Calculated properties

Mg8Cu2Au (space group C2/m, #12) was studied in DFT-r2SCAN, where its interband ε2 (3 eV) equals 5.6 and its interband ε2 (5 eV) equals 1.7.